Computed values

r2SCAN+rVV10//rev-vdW-DF2 gives the transfer of one acetylacetonate ligand from adsorbed Ru(acac)3 to the Ru(10-11) surface to leave adsorbed Ru(acac)2 (acac: acetylacetonate) (remark: this method puts whole depositions too far uphill; close to its periodic image, so may depend on the cell's size) a ΔE_rxn (species adsorbed separately) of -0.81 eV.